At the vdW-DF-cx level, h-BN (space group P63/mmc) (started as P63/mmc) (remark: doubtful: it includes the strain energy of another functional's geometry) shows an energy relative to the Fmm2 phase of -0.140 meV atom⁻¹.